{"formula": "LuNiP", "sg": "P63/mmc", "case": "r2SCAN structure", "xc": "DFT-HSE06", "ballistic conductance per unit area across the (0001) plane [×10¹⁵ S/m²]": 0.407, "ballistic conductance per unit area across the (10-10) plane [×10¹⁵ S/m²]": 0.393, "ballistic conductance per unit area across the (11-20) plane [×10¹⁵ S/m²]": 0.388, "ballistic conductance per unit area across the (10-11) plane [×10¹⁵ S/m²]": 0.394}
{"formula": "B2 RhY", "case": "structure optimized with r2SCAN", "xc": "DFT-HSE06", "ballistic conductance per unit area across the (001) plane [×10¹⁵ S/m²]": 0.481, "ballistic conductance per unit area across the (110) plane [×10¹⁵ S/m²]": 0.510, "ballistic conductance per unit area across the (111) plane [×10¹⁵ S/m²]": 0.522}
{"formula": "Ti3B4", "sg": "Immm", "xc": "DFT-r2SCAN", "remark": "not checked against measurements", "ballistic conductance per unit area across the (001) plane [×10¹⁵ S/m²]": 0.406, "ballistic conductance per unit area across the (100) plane [×10¹⁵ S/m²]": 0.722, "ballistic conductance per unit area across the (010) plane [×10¹⁵ S/m²]": 0.418, "ballistic conductance per unit area across the (110) plane [×10¹⁵ S/m²]": 0.616, "ballistic conductance per unit area across the (101) plane [×10¹⁵ S/m²]": 0.711, "ballistic conductance per unit area across the (011) plane [×10¹⁵ S/m²]": 0.421}
{"formula": "6R-CaSi2", "sg": "R-3m", "xc": "RPBE", "remark": "not checked against measurements", "ballistic conductance per unit area across the (0001) plane [×10¹⁵ S/m²]": 0.102, "ballistic conductance per unit area across the (10-10) plane [×10¹⁵ S/m²]": 0.179, "ballistic conductance per unit area across the (11-20) plane [×10¹⁵ S/m²]": 0.178, "ballistic conductance per unit area across the (10-11) plane [×10¹⁵ S/m²]": 0.180, "⟨G/A⟩ in the ballistic limit, averaged over all plane normals [×10¹⁵ S/m²]": 0.165}
{"formula": "SrNiIn4", "sg": "Cmcm", "case": "r2SCAN structure, axes a < c < b", "xc": "DFT-r2SCAN", "ballistic conductance per unit area across the (111) plane [×10¹⁵ S/m²]": 0.521}
{"formula": "AlSrGe", "sg": "P-6m2", "case": "structure optimized with r2SCAN", "xc": "DFT-PBEsol", "remark": "the lattice has imaginary phonons at 295 K in one or more functionals", "ballistic conductance per unit area across the (0001) plane [×10¹⁵ S/m²]": 0.320, "ballistic conductance per unit area across the (10-10) plane [×10¹⁵ S/m²]": 0.431, "ballistic conductance per unit area across the (11-20) plane [×10¹⁵ S/m²]": 0.428, "ballistic conductance per unit area across the (10-11) plane [×10¹⁵ S/m²]": 0.405}
{"formula": "PtSc2", "sg": "Pnma", "case": "at the r2SCAN equilibrium geometry, lattice constants ordered b < a < c", "xc": "DFT-r2SCAN", "ballistic conductance per unit area across the (111) plane [×10¹⁵ S/m²]": 0.372}
{"formula": "NiLaC2", "sg": "Amm2", "case": "r²SCAN geometry, a < b < c setting", "xc": "DFT-PBEsol", "ballistic conductance per unit area across the (001) plane [×10¹⁵ S/m²]": 0.410, "ballistic conductance per unit area across the (100) plane [×10¹⁵ S/m²]": 0.530, "ballistic conductance per unit area across the (010) plane [×10¹⁵ S/m²]": 0.441, "ballistic conductance per unit area across the (110) plane [×10¹⁵ S/m²]": 0.514, "ballistic conductance per unit area across the (101) plane [×10¹⁵ S/m²]": 0.509, "ballistic conductance per unit area across the (011) plane [×10¹⁵ S/m²]": 0.419}
{"formula": "L12 InMg3", "sg": "Pm-3m", "case": "structure optimized with r2SCAN", "xc": "r²SCAN + spin-orbit coupling", "ballistic conductance per unit area across the (001) plane [×10¹⁵ S/m²]": 0.751, "ballistic conductance per unit area across the (110) plane [×10¹⁵ S/m²]": 0.769, "ballistic conductance per unit area across the (111) plane [×10¹⁵ S/m²]": 0.763}
{"formula": "PdAsS", "sg": "P213", "case": "r2SCAN structure", "xc": "r²SCAN + spin-orbit coupling", "ballistic conductance per unit area across the (001) plane [×10¹⁵ S/m²]": 0.326, "ballistic conductance per unit area across the (110) plane [×10¹⁵ S/m²]": 0.342, "ballistic conductance per unit area across the (111) plane [×10¹⁵ S/m²]": 0.359}
{"formula": "InPt4La", "sg": "F-43m", "case": "structure optimized with r2SCAN", "xc": "DFT-r2SCAN", "ballistic conductance per unit area across the (001) plane [×10¹⁵ S/m²]": 0.370, "ballistic conductance per unit area across the (110) plane [×10¹⁵ S/m²]": 0.379, "ballistic conductance per unit area across the (111) plane [×10¹⁵ S/m²]": 0.372}
{"formula": "V3CP", "sg": "Cmcm", "case": "crystal structure from r2SCAN, cell edges a, c, b in order of increasing length", "xc": "DFT-HSE06", "ballistic conductance per unit area across the (001) plane [×10¹⁵ S/m²]": 0.720, "ballistic conductance per unit area across the (100) plane [×10¹⁵ S/m²]": 0.631, "ballistic conductance per unit area across the (010) plane [×10¹⁵ S/m²]": 0.385, "ballistic conductance per unit area across the (110) plane [×10¹⁵ S/m²]": 0.607, "ballistic conductance per unit area across the (101) plane [×10¹⁵ S/m²]": 0.658, "ballistic conductance per unit area across the (011) plane [×10¹⁵ S/m²]": 0.632}
{"formula": "B19 CdAu", "sg": "Pmma", "xc": "DFT-PBEsol", "remark": "not checked against measurements", "ballistic conductance per unit area across the (001) plane [×10¹⁵ S/m²]": 0.791, "ballistic conductance per unit area across the (100) plane [×10¹⁵ S/m²]": 0.837, "ballistic conductance per unit area across the (010) plane [×10¹⁵ S/m²]": 0.856, "ballistic conductance per unit area across the (110) plane [×10¹⁵ S/m²]": 0.847, "ballistic conductance per unit area across the (101) plane [×10¹⁵ S/m²]": 0.830, "ballistic conductance per unit area across the (011) plane [×10¹⁵ S/m²]": 0.814}
{"formula": "Pd2Nb", "sg": "Immm", "xc": "TASK", "remark": "not checked against measurements", "ballistic conductance per unit area across the (001) plane [×10¹⁵ S/m²]": 0.594, "ballistic conductance per unit area across the (100) plane [×10¹⁵ S/m²]": 1.04, "ballistic conductance per unit area across the (010) plane [×10¹⁵ S/m²]": 0.901, "ballistic conductance per unit area across the (110) plane [×10¹⁵ S/m²]": 1.01, "ballistic conductance per unit area across the (101) plane [×10¹⁵ S/m²]": 1.02, "ballistic conductance per unit area across the (011) plane [×10¹⁵ S/m²]": 0.857}
{"formula": "CuBaAs", "sg": "P63/mmc", "case": "structure optimized with r2SCAN", "xc": "LAK", "remark": "without dispersion, so weakly bound layers or chains may lie too far apart; its Fermi surface is small, so slight doping could change this greatly; it has a gap, or nearly one, in some functional, so may be no metal", "ballistic conductance per unit area across the (0001) plane [×10¹⁵ S/m²]": 0.0130, "ballistic conductance per unit area across the (10-10) plane [×10¹⁵ S/m²]": 0.0204, "ballistic conductance per unit area across the (11-20) plane [×10¹⁵ S/m²]": 0.0204, "ballistic conductance per unit area across the (10-11) plane [×10¹⁵ S/m²]": 0.0196}
{"formula": "Ni2YB2C", "sg": "I4/mmm", "case": "structure optimized with r2SCAN", "xc": "r²SCAN + spin-orbit coupling", "ballistic conductance per unit area across the (001) plane [×10¹⁵ S/m²]": 0.646, "ballistic conductance per unit area across the (100) plane [×10¹⁵ S/m²]": 0.751, "ballistic conductance per unit area across the (110) plane [×10¹⁵ S/m²]": 0.800, "ballistic conductance per unit area across the (101) plane [×10¹⁵ S/m²]": 0.752, "ballistic conductance per unit area across the (111) plane [×10¹⁵ S/m²]": 0.790}
{"formula": "L10 PdZn", "sg": "P4/mmm", "case": "r2SCAN structure", "xc": "r²SCAN + spin-orbit coupling", "ballistic conductance per unit area across the (001) plane [×10¹⁵ S/m²]": 0.920, "ballistic conductance per unit area across the (100) plane [×10¹⁵ S/m²]": 0.623, "ballistic conductance per unit area across the (110) plane [×10¹⁵ S/m²]": 0.534, "ballistic conductance per unit area across the (101) plane [×10¹⁵ S/m²]": 0.699, "ballistic conductance per unit area across the (111) plane [×10¹⁵ S/m²]": 0.661}
{"formula": "ReTaSi", "sg": "Ima2", "case": "at the r2SCAN equilibrium geometry, lattice constants ordered c < a < b", "xc": "DFT-PBEsol", "ballistic conductance per unit area across the (111) plane [×10¹⁵ S/m²]": 0.172}
{"formula": "PtLu", "sg": "Pnma", "case": "r²SCAN geometry, b < c < a setting", "xc": "DFT-HSE06", "ballistic conductance per unit area across the (001) plane [×10¹⁵ S/m²]": 0.401, "ballistic conductance per unit area across the (100) plane [×10¹⁵ S/m²]": 0.499, "ballistic conductance per unit area across the (010) plane [×10¹⁵ S/m²]": 0.592, "ballistic conductance per unit area across the (110) plane [×10¹⁵ S/m²]": 0.569, "ballistic conductance per unit area across the (101) plane [×10¹⁵ S/m²]": 0.431, "ballistic conductance per unit area across the (011) plane [×10¹⁵ S/m²]": 0.507}
{"formula": "AlB2-type ScB2", "case": "structure optimized with r2SCAN", "xc": "LAK", "ballistic conductance per unit area across the (0001) plane [×10¹⁵ S/m²]": 0.641, "ballistic conductance per unit area across the (10-10) plane [×10¹⁵ S/m²]": 0.717, "ballistic conductance per unit area across the (11-20) plane [×10¹⁵ S/m²]": 0.713, "ballistic conductance per unit area across the (10-11) plane [×10¹⁵ S/m²]": 0.697}
{"formula": "LuNi2Ge2", "sg": "I4/mmm", "xc": "TASK", "remark": "not checked against measurements", "ballistic conductance per unit area across the (001) plane [×10¹⁵ S/m²]": 0.760, "ballistic conductance per unit area across the (100) plane [×10¹⁵ S/m²]": 0.648, "ballistic conductance per unit area across the (110) plane [×10¹⁵ S/m²]": 0.625, "ballistic conductance per unit area across the (101) plane [×10¹⁵ S/m²]": 0.682, "ballistic conductance per unit area across the (111) plane [×10¹⁵ S/m²]": 0.644, "⟨G/A⟩ in the ballistic limit, averaged over all plane normals [×10¹⁵ S/m²]": 0.696}
{"formula": "ReAl6", "sg": "Cmcm", "xc": "RPBE", "remark": "not checked against measurements", "ballistic conductance per unit area across the (111) plane [×10¹⁵ S/m²]": 0.247, "⟨G/A⟩ in the ballistic limit, averaged over all plane normals [×10¹⁵ S/m²]": 0.251}
{"formula": "Ru3ScC", "sg": "Pm-3m", "xc": "DFT-HSE06", "remark": "not checked against measurements", "ballistic conductance per unit area across the (001) plane [×10¹⁵ S/m²]": 0.525, "ballistic conductance per unit area across the (110) plane [×10¹⁵ S/m²]": 0.474, "ballistic conductance per unit area across the (111) plane [×10¹⁵ S/m²]": 0.478, "⟨G/A⟩ in the ballistic limit, averaged over all plane normals [×10¹⁵ S/m²]": 0.491}
{"formula": "Rh2YSi2", "sg": "I4/mmm", "xc": "DFT-PBEsol", "remark": "not checked against measurements", "ballistic conductance per unit area across the (001) plane [×10¹⁵ S/m²]": 0.604, "ballistic conductance per unit area across the (100) plane [×10¹⁵ S/m²]": 0.431, "ballistic conductance per unit area across the (110) plane [×10¹⁵ S/m²]": 0.420, "ballistic conductance per unit area across the (101) plane [×10¹⁵ S/m²]": 0.458, "ballistic conductance per unit area across the (111) plane [×10¹⁵ S/m²]": 0.445, "⟨G/A⟩ in the ballistic limit, averaged over all plane normals [×10¹⁵ S/m²]": 0.492}